Computed values

We ran r2SCAN on chalcopyrite CuInSe$_{2}$ (I$\bar{4}$2d) and found that its mean force-constant self-term for Cu is 57 N/m, its mean force-constant self-term for In is 130 N/m and its mean force-constant self-term for Se is 127 N/m.

We ran r2SCAN+rVV10 on Zn$_{4}$MnTe$_{4}$Se (I$\bar{4}$) and found that its mean force-constant self-term for Zn is 87 N/m, its mean force-constant self-term for Mn is 100 N/m, its mean force-constant self-term for Te is 122 N/m and its mean force-constant self-term for Se is 130 N/m.

We ran r2SCAN+U on MnCrSb$_{2}$O$_{8}$ (Cmmm) and found that its mean force-constant self-term for Mn is 312 N/m, its mean force-constant self-term for Cr is 328 N/m, its mean force-constant self-term for Sb is 573 N/m and its mean force-constant self-term for O is 247 N/m.

When ordered ZnTe$_{0.8}$S$_{0.2}$ (Imm2) is calculated with r2SCAN+rVV10, the mean force-constant self-term for Zn is 92 N/m, the mean force-constant self-term for Te is 133 N/m and the mean force-constant self-term for S is 124 N/m.

We ran r2SCAN+U on LaNiO6Te (C2, No. 5) and found that its mean force-constant self-term for La is 144 N/m, its mean force-constant self-term for Ni is 394 N/m, its mean force-constant self-term for Te is 710 N/m and its mean force-constant self-term for O is 219 N/m.

When TlScS$_{2}$ (P6$_{3}$/mmc) is calculated with r2SCAN, the mean force-constant self-term for Tl is 27 N/m, the mean force-constant self-term for Sc is 121 N/m and the mean force-constant self-term for S is 96 N/m.

We ran r2SCAN on Ag2TiSiO5 (P4/nmm) and found that its mean force-constant self-term for Ag is 48 N/m, its mean force-constant self-term for Ti is 456 N/m, its mean force-constant self-term for Si is 685 N/m and its mean force-constant self-term for O is 262 N/m.

When orthorhombic SiS$_{2}$ is calculated with r2SCAN+rVV10, the mean force-constant self-term for Si is 324 N/m and the mean force-constant self-term for S is 186 N/m.

We ran r2SCAN on Ca$_{2}$PN$_{3}$ (Cmce) and found that its mean force-constant self-term for Ca is 132 N/m, its mean force-constant self-term for P is 695 N/m and its mean force-constant self-term for N is 310 N/m.

We ran r2SCAN+U on W3O8 (Pbam) and found that its mean force-constant self-term for W is 569 N/m and its mean force-constant self-term for O is 236 N/m.

When Ca2MnGaO5 (Pnma) is calculated with r2SCAN+U, the mean force-constant self-term for Ca is 125 N/m, the mean force-constant self-term for Mn is 311 N/m, the mean force-constant self-term for Ga is 360 N/m and the mean force-constant self-term for O is 176 N/m.

When TaO$_{2}$ (I4$_{1}$/a) is calculated with r2SCAN, the mean force-constant self-term for Ta is 434 N/m and the mean force-constant self-term for O is 222 N/m.